First-principles data

formula, symmetry, system, method, remark, result
3C-SiC, F-43m, "Ga on C's site, charge +2, 3 unpaired electrons, no free-carrier scattering, 1e20 defects/cm³", r2SCAN + T-matrix and Boltzmann transport, this method missed its lab check on dopants that give free carriers; the defect's scattering is probably a little low; leaves out scattering by the defect's spin or reorientation; may not be converged in the phonon mesh, reduction in lattice thermal conductivity at 300 K 59 %; additional thermal resistivity at 300 K 2.8 m K/kW
wurtzite GaN, -, "W_{Ga}, defect charge +3, conc. 1E20 cm-3, w/o free-carrier scattering, directional avg.", HSE06 (partly with r2SCAN force constants) + T-matrix and Boltzmann transport, "the same calculation in r2SCAN missed its lab check on dopants that give free carriers; the defect's scattering is probably a little low; from a small supercell, whose images affect the defect strongly", reduction in lattice thermal conductivity at 300 K 62 %; additional thermal resistivity at 300 K 6.9 m K/kW
GaInZnO4, #160, "Fe_{In}, ordered structural model, uncharged defects at 1 × 10²⁶ m⁻³, 5 unpaired electrons per defect, orientation-averaged", r2SCAN + T-matrix and Boltzmann transport, "this method missed its lab check; leaves out scattering by the defect's spin or reorientation; the real, disordered material conducts heat much less well; probably a little high, from the phonon mesh", reduction in lattice thermal conductivity at 300 K 5.1 %; additional thermal resistivity at 300 K 2.2 m K/kW
cubic diamond (C), -, "S_{C}, neutral charge state, defect density 1×10²⁰ cm⁻³", r2SCAN + T-matrix and Boltzmann transport, this method missed its lab check, reduction in lattice thermal conductivity at 300 K 80 %; additional thermal resistivity at 300 K 1.7 m K/kW
beta-Si3N4, P63/m, "interstitial O, charge -2, no free-carrier scattering, 1e20 defects/cm³, averaged over directions", HSE06 (partly with r2SCAN force constants) + T-matrix and Boltzmann transport, the same calculation in r2SCAN missed its lab check on dopants that give free carriers; the defect's scattering is probably a little low; this method makes the pure crystal's conductivity far too high; a defect's relative effect may be much too large, reduction in lattice thermal conductivity at 300 K 45 %
c-In2O3, -, "Sn_{In}, In position of site symmetry S6, defect charge +1, defect density 1E20/cm³, electron-phonon scattering not included", r2SCAN + T-matrix and Boltzmann transport, this method missed its lab check on dopants that give free carriers; the defect's scattering is probably a little low, reduction in lattice thermal conductivity at 300 K 1.5 %; additional thermal resistivity at 300 K 1.1 m K/kW
wurtzite AlN, #186, "Br_{N}, defect charge +2, conc. 1E20 cm-3, w/o free-carrier scattering, directional avg.", PBEsol (partly with r2SCAN force constants) + T-matrix and Boltzmann transport, the same calculation in r2SCAN missed its lab check on dopants that give free carriers; the defect's scattering is probably a little low, reduction in lattice thermal conductivity at 300 K 64 %; additional thermal resistivity at 300 K 5.7 m K/kW
cubic BAs, F-43m, "F on As's site, charge +1, 1 unpaired electron, F relaxed off the site, no free-carrier scattering, 1e20 defects/cm³", r2SCAN + T-matrix and Boltzmann transport, this method missed its lab check on dopants that give free carriers; leaves out scattering by the defect's spin or reorientation, reduction in lattice thermal conductivity at 300 K 94 %; additional thermal resistivity at 300 K 10 m K/kW
wurtzite ZnO, -, "As_{Zn}, defect charge +1, conc. 1E20 cm-3, w/o free-carrier scattering, directional avg.", r2SCAN + T-matrix and Boltzmann transport, this method missed its lab check on dopants that give free carriers; the defect's scattering is probably a little low, reduction in lattice thermal conductivity at 300 K 49 %; additional thermal resistivity at 300 K 20 m K/kW
zinc-blende AlAs, F-43m, "interstitial Mg, charge +2, no free-carrier scattering, 1e20 defects/cm³", HSE06 (partly with r2SCAN force constants) + T-matrix and Boltzmann transport, the same calculation in r2SCAN missed its lab check on dopants that give free carriers; the defect's scattering is probably a little low, reduction in lattice thermal conductivity at 300 K 48 %; additional thermal resistivity at 300 K 9.1 m K/kW
wurtzite BeO, #186, "Hf_{Be}, defect charge +2, conc. 1E20 cm-3, w/o free-carrier scattering, directional avg.", PBEsol (partly with r2SCAN force constants) + T-matrix and Boltzmann transport, "the same calculation in r2SCAN missed its lab check on dopants that give free carriers; the defect's scattering is probably a little low; rough, as a distortion around the defect is nearly unstable", reduction in lattice thermal conductivity at 300 K 66 %; additional thermal resistivity at 300 K 5.1 m K/kW
zinc-blende GaAs, F-43m, "C on Ga's site, charge -1, no free-carrier scattering, 1e20 defects/cm³", PBEsol (partly with r2SCAN force constants) + T-matrix and Boltzmann transport, "the same calculation in r2SCAN missed its lab check on dopants that give free carriers; the defect's scattering is probably a little low; from a small supercell, whose images affect the defect strongly; the force constants are rough", reduction in lattice thermal conductivity at 300 K 36 %; additional thermal resistivity at 300 K 16 m K/kW